{"formula": "AuZn5", "sg": "P-62m", "case": "-1.5% biaxial strain in the (0001) plane, other dimensions held", "xc": "r²SCAN", "lowest optical phonon at the zone centre (negative if imaginary) [cm⁻¹]": 89.13}
{"formula": "Ga2Zn2MgO6", "sg": "#160", "xc": "SevenNet-l3i5 (machine-learned potential)", "lowest optical phonon at the zone centre (negative if imaginary) [cm⁻¹]": 56.80}
{"formula": "BaTeF6", "sg": "#12", "case": "on the lattice of SrTeF6", "xc": "PBEsol", "lowest optical phonon at the zone centre (negative if imaginary) [cm⁻¹]": -50.57, "long-wavelength refractive index (mean over directions)": 1.503}
{"formula": "Zn2AgCu", "sg": "#225", "xc": "N12", "lowest optical phonon at the zone centre (negative if imaginary) [cm⁻¹]": 115.6}
{"formula": "VKOBr3Cl", "sg": "#1", "case": "-0.75% biaxial strain in the (001) plane", "xc": "r²SCAN", "lowest optical phonon at the zone centre (negative if imaginary) [cm⁻¹]": 55.01}
{"formula": "Cd4SSeTe2", "sg": "R3m", "case": "+1% biaxial strain in the (0001) plane", "xc": "r²SCAN", "lowest optical phonon at the zone centre (negative if imaginary) [cm⁻¹]": 24.44}
{"formula": "Ga2Cu2STe3", "sg": "#5", "case": "+1.8% shear strain between [100] and [010]", "xc": "HSE06", "lowest optical phonon at the zone centre (negative if imaginary) [cm⁻¹]": 61.23}
{"formula": "RhCa2N2", "sg": "#139", "xc": "SevenNet-l3i5 (machine-learned potential)", "lowest optical phonon at the zone centre (negative if imaginary) [cm⁻¹]": 127.5}
{"formula": "Ir2YMg2", "sg": "#139", "xc": "HSE06", "lowest optical phonon at the zone centre (negative if imaginary) [cm⁻¹]": 68.72}
{"formula": "Al7AuLa2", "sg": "#115", "xc": "MACE-MPA-0 (machine-learned potential)", "lowest optical phonon at the zone centre (negative if imaginary) [cm⁻¹]": 30.33}
{"formula": "diyttrium carbide electride", "sg": "#166", "case": "-0.8% biaxial strain in the (0001) plane", "xc": "HSE06", "lowest optical phonon at the zone centre (negative if imaginary) [cm⁻¹]": 130.0}
{"formula": "magnesium oxide (MgO)", "sg": "#160", "case": "on the lattice of ZnO", "xc": "PBEsol", "lowest optical phonon at the zone centre (negative if imaginary) [cm⁻¹]": 95.42}
{"formula": "Sc6O", "sg": "#162", "case": "-4.5% uniaxial strain along [0001]", "xc": "SevenNet-l3i5 (machine-learned potential)", "lowest optical phonon at the zone centre (negative if imaginary) [cm⁻¹]": 141.0}
{"formula": "Zn3In2O6", "sg": "R3m", "xc": "HSE06", "lowest optical phonon at the zone centre (negative if imaginary) [cm⁻¹]": 56.07}
{"formula": "Co2CsP2", "sg": "#139", "case": "+1.6% uniaxial strain along [001]", "xc": "r²SCAN", "lowest optical phonon at the zone centre (negative if imaginary) [cm⁻¹]": 69.38}
{"formula": "ZrCuIn2", "sg": "P4/mmm", "case": "on the lattice of ZrAgIn2", "xc": "PBEsol", "lowest optical phonon at the zone centre (negative if imaginary) [cm⁻¹]": 53.25}
{"formula": "Sc6P3TeSe2", "sg": "#12", "xc": "PBEsol", "lowest optical phonon at the zone centre (negative if imaginary) [cm⁻¹]": 101.4}
{"formula": "FrLiS", "sg": "Cmcm", "xc": "PET-MAD-S 1.6+D3(BJ) (machine-learned potential)", "lowest optical phonon at the zone centre (negative if imaginary) [cm⁻¹]": -92.14}
{"formula": "MoV5", "sg": "#65", "xc": "PBEsol", "lowest optical phonon at the zone centre (negative if imaginary) [cm⁻¹]": 155.2}
{"formula": "Be4Hg2S3Se3", "sg": "#156", "xc": "PBEsol", "lowest optical phonon at the zone centre (negative if imaginary) [cm⁻¹]": 24.71}
{"formula": "Al5Ni2Ru3", "sg": "#10", "xc": "MACE-MPA-0 (machine-learned potential)", "lowest optical phonon at the zone centre (negative if imaginary) [cm⁻¹]": 132.5}
{"formula": "Sr2LuPO6", "sg": "Fm-3m", "xc": "r²SCAN", "lowest optical phonon at the zone centre (negative if imaginary) [cm⁻¹]": 80.19, "mean electronic relative permittivity": 3.817, "long-wavelength refractive index (mean over directions)": 1.954, "birefringence (extraordinary less ordinary index)": 0.000}
{"formula": "Ga2AgZr", "sg": "#123", "case": "+1.5% biaxial strain in the (001) plane", "xc": "HSE06", "lowest optical phonon at the zone centre (negative if imaginary) [cm⁻¹]": 94.35}
{"formula": "Cd3Ba3SbAs2H3", "sg": "#146", "case": "on the lattice of Ba3Mg3SbAs2H3", "xc": "PBEsol", "lowest optical phonon at the zone centre (negative if imaginary) [cm⁻¹]": 59.16}
{"formula": "K2SiP2", "sg": "#72", "xc": "r2SCAN+D3(BJ)", "lowest optical phonon at the zone centre (negative if imaginary) [cm⁻¹]": 89.29, "mean electronic relative permittivity": 5.042, "long-wavelength refractive index (mean over directions)": 2.245}
{"formula": "LuAuSi", "sg": "P63/mmc", "xc": "PBEsol", "lowest optical phonon at the zone centre (negative if imaginary) [cm⁻¹]": -103.3}
{"formula": "Cd2OS", "sg": "P3m1", "case": "at 1.5 GPa", "xc": "r²SCAN", "lowest optical phonon at the zone centre (negative if imaginary) [cm⁻¹]": 38.68}
{"formula": "AlScN2", "sg": "#99", "xc": "PBEsol", "lowest optical phonon at the zone centre (negative if imaginary) [cm⁻¹]": 141.5}
{"formula": "Ga4In3P6As", "sg": "#160", "case": "-1.5% biaxial strain in the (0001) plane", "xc": "r²SCAN", "lowest optical phonon at the zone centre (negative if imaginary) [cm⁻¹]": 35.32}
{"formula": "Hg2Cd3S4Te", "sg": "#44", "case": "+3% biaxial strain in the (100) plane", "xc": "r²SCAN", "lowest optical phonon at the zone centre (negative if imaginary) [cm⁻¹]": 14.27}
{"formula": "RhCu2", "sg": "P-3m1", "xc": "PET-MAD-S 1.6 (machine-learned potential)", "lowest optical phonon at the zone centre (negative if imaginary) [cm⁻¹]": 95.83}
{"formula": "Ti3CuRh2", "sg": "#65", "case": "on the lattice of Rh2CuAl3", "xc": "PBEsol", "lowest optical phonon at the zone centre (negative if imaginary) [cm⁻¹]": -86.32}